First-principles data

Compound	Space group	System	Method	Film RI at 365 nm	Thin-film extinction coefficient (k) at λ = 365 nm
CuPdO2	Pmna, orthorhombic	gap: own, wavelength: 365, period: 100, width: 30, height: 150	r²SCAN, with independent particles	2.45	1.46
Sc7Ge2Te2	Imm2, orthorhombic	gap: HSE06, wavelength: 365, period: 100, width: 30, height: 150	PBEsol, with independent particles	2.57	1.92